Simulation summary

When monoclinic O3 Ru1 Sr1 (P21/m, No. 11) is calculated with DFT (LDA), the hole eff. mass (directional harmonic avg.) is 1.419 mₑ.
We ran HSE12 on CH3Cl (Cmc21) (remark: doubtful) and found that its hole eff. mass (directional harmonic avg.) is 2.146 mₑ.
When trigonal Cd2 Hg1 Mg3 Se6 (P3m1, No. 156) (at 2 GPa) is calculated with DFT (LDA), the hole eff. mass (directional harmonic avg.) is 0.308 mₑ.
When cubic Ag3 P1 (Pm-3m, No. 221) is calculated with revTPSS, the hole eff. mass (directional harmonic avg.) is 0.625 mₑ.
We ran DFT-PBEsol on SbIn3Se6 (P21/m) (on the lattice of SbIn3S6) and found that its hole eff. mass (directional harmonic avg.) is 1.025 mₑ.
When monoclinic Ba5 Mg1 S1 Te5 (Cm, No. 8) is calculated with DFT-r2SCAN, the hole eff. mass (directional harmonic avg.) is 0.521 mₑ.
We ran mBJ on monoclinic In2 O7 Si2 (P21/m, No. 11) (remark: doubtful) and found that its hole eff. mass (directional harmonic avg.) is 5.411 mₑ.
We ran rev-vdW-DF2 on GeI2 (P63mc) (on the lattice of GeAt2) and found that its hole eff. mass (directional harmonic avg.) is 1.673 mₑ.
When rhombohedral Mg1 Te4 Y2 (R-3m, No. 166) is calculated with optB88-vdW, the hole eff. mass (directional harmonic avg.) is 0.607 mₑ.
We ran DFT-PBEsol on orthorhombic Al3 As3 In2 P2 (Imm2, No. 44) and found that its hole eff. mass (directional harmonic avg.) is 0.203 mₑ.
We ran DFT (LDA) on hexagonal Br1 Cl2 Cs1 (P63/mmc, No. 194) and found that its hole eff. mass (directional harmonic avg.) is 2.405 mₑ.
When rhombohedral Hf1 N8 Sn5 (R-3m, No. 166) is calculated with WC (remark: doubtful), the hole eff. mass (directional harmonic avg.) is 1.294 mₑ.